{"formula": "CaTi3O7", "sg": "P2_1/m", "case": "H_i defect", "xc": "the study of a defect (r2SCAN, against HSE06's band edges)", "defect formation energy (DFE) with EF at the center of the band gap, under defect-favoring growth conditions [eV]": -0.07}
{"formula": "Y2MgSiO6", "sg": "P2_1/c", "case": "Na_i defect", "xc": "the study of a defect (r2SCAN, against HSE06's band edges, with one trapped carrier's self-interaction removed)", "defect formation energy (DFE) with EF at the center of the band gap, under defect-favoring growth conditions [eV]": 4.69, "mid-gap formation enthalpy ΔHf of the Na interstitial (Δμ_Na = 0 relative to the element) [eV]": 4.21}
{"formula": "MgZnTeSe", "sg": "R3m", "case": "interstitial H", "xc": "the study of a defect (r2SCAN, against HSE06's band edges)", "defect formation energy (DFE) with EF at the center of the band gap, under defect-favoring growth conditions [eV]": 1.50}
{"formula": "chalcopyrite BeSiN2", "case": "F_i defect", "xc": "the study of a defect (r2SCAN, against HSE06's band edges)", "defect formation energy (DFE) with EF at the center of the band gap, under defect-favoring growth conditions [eV]": 6.78, "mid-gap formation enthalpy ΔHf of the F interstitial (Δμ_F = 0 relative to the element) [eV]": 2.48}
{"formula": "CuHg2Be2GaTe6", "sg": "P222_1", "case": "H_i defect", "xc": "the study of a defect (r2SCAN+rVV10, against HSE06's band edges)", "defect formation energy (DFE) with EF at the center of the band gap, under defect-favoring growth conditions [eV]": 1.88}
{"formula": "Nd3Si6N11", "sg": "P4bm", "case": "B_Si defect", "xc": "the study of a defect (r2SCAN, against HSE06's band edges, with one trapped carrier's self-interaction removed)", "defect formation energy (DFE) with EF at the center of the band gap, under defect-favoring growth conditions [eV]": 1.16}
{"formula": "Si4Te5Se3", "sg": "I-4", "case": "I on Te's site", "xc": "the study of a defect (r2SCAN, against HSE06's band edges)", "defect formation energy (DFE) with EF at the center of the band gap, under defect-favoring growth conditions [eV]": 1.54}
{"formula": "ordered WSe0.5S1.5", "sg": "Cmce", "case": "H_i defect", "xc": "the study of a defect (r2SCAN+rVV10, against HSE06's band edges)", "defect formation energy (DFE) with EF at the center of the band gap, under defect-favoring growth conditions [eV]": 2.07}
{"formula": "CuMg3AlTe5", "sg": "P2_1", "case": "Ni_Cu defect", "xc": "the study of a defect (r2SCAN+rVV10, against HSE06's band edges)", "defect formation energy (DFE) with EF at the center of the band gap, under defect-favoring growth conditions [eV]": 0.86}
{"formula": "tetragonal zircon BiVO4", "sg": "I4_1/amd", "case": "Si_V defect", "xc": "the study of a defect (r2SCAN, against HSE06's band edges, with one trapped carrier's self-interaction removed)", "defect formation energy (DFE) with EF at the center of the band gap, under defect-favoring growth conditions [eV]": 0.36}
{"formula": "MgAl2SiN4", "sg": "Pc", "case": "Cl_i defect", "xc": "the study of a defect (r2SCAN, against HSE06's band edges)", "defect formation energy (DFE) with EF at the center of the band gap, under defect-favoring growth conditions [eV]": 7.98, "mid-gap formation enthalpy ΔHf of the Cl interstitial (Δμ_Cl = 0 relative to the element) [eV]": 5.64}
{"formula": "HgBe4Te5", "sg": "I-4", "case": "interstitial H", "xc": "the study of a defect (r2SCAN+rVV10, against HSE06's band edges)", "defect formation energy (DFE) with EF at the center of the band gap, under defect-favoring growth conditions [eV]": 1.67}
{"formula": "LiZnAlSb2", "sg": "P-4m2", "case": "interstitial H", "xc": "the study of a defect (r2SCAN, against HSE06's band edges)", "defect formation energy (DFE) with EF at the center of the band gap, under defect-favoring growth conditions [eV]": 1.45}
{"formula": "SmInO3", "sg": "Pnma", "case": "interstitial H", "xc": "the study of a defect (r2SCAN, against HSE06's band edges)", "defect formation energy (DFE) with EF at the center of the band gap, under defect-favoring growth conditions [eV]": 0.50}
{"formula": "WSi2N4", "sg": "P6_3/mmc", "case": "C_N defect", "xc": "the study of a defect (r2SCAN+rVV10, against HSE06's band edges)", "defect formation energy (DFE) with EF at the center of the band gap, under defect-favoring growth conditions [eV]": 1.17}
{"formula": "Sr3Al2O6", "sg": "I4/mmm", "case": "H_i defect", "xc": "the study of a defect (r2SCAN, against HSE06's band edges)", "defect formation energy (DFE) with EF at the center of the band gap, under defect-favoring growth conditions [eV]": 0.80}